First-principles data

| compound | symmetry | system | functional | result |
|---|---|---|---|---|
| In₃Ga₃Al₄P₆Bi₄ | Cm, #8 | - | r²SCAN | ρ 5.321 g/cc; average nearest-neighbor distance ⟨d_NN⟩ 2.496 angstrom; cell length a 34.63 angstrom; b lattice parameter 4.198 angstrom; lattice parameter c 7.245 angstrom; ∠(a, c) of the conventional cell 93.97 ° |
| Nb5Au3 | P4/mmm | - | GGA-PBEsol | ρ 12.79 g/cc; average nearest-neighbor distance ⟨d_NN⟩ 2.789 angstrom; cell length a 2.789 angstrom; lattice parameter c 17.61 angstrom; average of the 12 shortest interatomic distances from the Nb site 2.909 angstrom |
| CdOsBr6 | R-3 | - | r²SCAN | ρ 6.000 g/cc; average nearest-neighbor distance ⟨d_NN⟩ 2.524 angstrom; cell length a 6.523 angstrom; lattice parameter c 17.62 angstrom; Br-site bond distance averaged over the first neighbor shell 2.484 angstrom |
| LaErAg₂Si₂ | P-3m1, #164 | - | GGA-PBEsol | ρ 7.523 g/cc; average nearest-neighbor distance ⟨d_NN⟩ 2.737 angstrom; cell length a 4.389 angstrom; lattice parameter c 7.648 angstrom; average of the 3 shortest interatomic distances from the Ag site 2.538 angstrom |
| W₂VS₄Se₂ | P3m1, #156 | ↑↓↑↓ spin stacking of (10-10) planes | rev-vdW-DF2 | ρ 6.821 g/cc; average nearest-neighbor distance ⟨d_NN⟩ 2.436 angstrom |
| ScInS3 | P2/m | - | HSE06 | ρ 2.954 g/cc; average nearest-neighbor distance ⟨d_NN⟩ 2.399 angstrom; cell length a 5.821 angstrom; b lattice parameter 4.035 angstrom; lattice parameter c 12.26 angstrom; ∠(a, c) of the conventional cell 90.75 ° |
| Ga₃Se₂ | R-3m, #166 | - | r²SCAN | ρ 5.790 g/cc; average nearest-neighbor distance ⟨d_NN⟩ 2.698 angstrom; cell length a 3.842 angstrom; lattice parameter c 24.71 angstrom; average of the 6 shortest interatomic distances from the Ga site 2.777 angstrom |
| Sr2ZrPbO6 | I4/m | - | r²SCAN | ρ 6.619 g/cc; average nearest-neighbor distance ⟨d_NN⟩ 2.194 angstrom; cell length a 5.818 angstrom; lattice parameter c 8.444 angstrom; average of the 6 shortest interatomic distances from the Pb site 2.153 angstrom |
| Nb₂MoCrN₄ | P-6m2, #187 | - | r²SCAN | ρ 8.179 g/cc; average nearest-neighbor distance ⟨d_NN⟩ 2.124 angstrom; cell length a 2.842 angstrom; lattice parameter c 11.31 angstrom; average of the 6 shortest interatomic distances from the Nb site 2.246 angstrom |
| C₄H₅N₃Se₅ | P-1, #2 | - | rVV10 | ρ 3.056 g/cc; average nearest-neighbor distance ⟨d_NN⟩ 1.433 angstrom; cell length a 7.428 angstrom; b lattice parameter 8.008 angstrom; lattice parameter c 10.06 angstrom; Se-site bond distance averaged over the first neighbor shell 1.711 angstrom |
| Ga₂AlB₂Sb₅ | R3m, #160 | - | r²SCAN | ρ 5.374 g/cc; average nearest-neighbor distance ⟨d_NN⟩ 2.450 angstrom; cell length a 4.101 angstrom; lattice parameter c 101.4 angstrom; Sb-site bond distance averaged over the first neighbor shell 2.515 angstrom |
| Pb₂HgSSe₂ | I4mm, #107 | - | r²SCAN | ρ 8.310 g/cc; average nearest-neighbor distance ⟨d_NN⟩ 2.824 angstrom; cell length a 4.265 angstrom; lattice parameter c 17.69 angstrom; average of the 6 shortest interatomic distances from the Hg site 2.933 angstrom |
| CdGeTe | P3m1, #156 | - | r2SCAN+rVV10 | ρ 6.804 g/cc; average nearest-neighbor distance ⟨d_NN⟩ 2.877 angstrom; cell length a 4.037 angstrom; lattice parameter c 5.407 angstrom; average of the 6 shortest interatomic distances from the Cd site 2.989 angstrom |
| CaPb₂Te₃ | P-3m1, #164 | - | HSE06 | ρ 6.806 g/cc; average nearest-neighbor distance ⟨d_NN⟩ 3.229 angstrom; cell length a 4.584 angstrom; lattice parameter c 11.23 angstrom; average of the 6 shortest interatomic distances from the Ca site 3.208 angstrom |
| FePd6Mn | P4/mmm | - | GGA-PBEsol | ρ 11.01 g/cc; average nearest-neighbor distance ⟨d_NN⟩ 2.699 angstrom; cell length a 3.836 angstrom; lattice parameter c 7.680 angstrom; average of the 12 shortest interatomic distances from the Mn site 2.727 angstrom |
| TiAs2O6F2 | P-3m1 | - | r2SCAN+D3(BJ) | ρ 3.657 g/cc; average nearest-neighbor distance ⟨d_NN⟩ 1.693 angstrom; cell length a 5.492 angstrom; average of the 4 shortest interatomic distances from the As site 1.671 angstrom |